stannite Cu2HgSiTe4 [I-42m], interstitial H, in the growth that favours it most | r2SCAN+rVV10 with HSE06 band edges | defect formation energy E^f for a mid-gap Fermi level 1.74 eV